DFT results

[PBEsol] Al2 In2 N3 P1 (space group Pm), neutral aluminum-site vacancy (next to 3 N and 1 P), 32-atom cell, from the pure elements: defect formation enthalpy ΔHf = 2.95 eV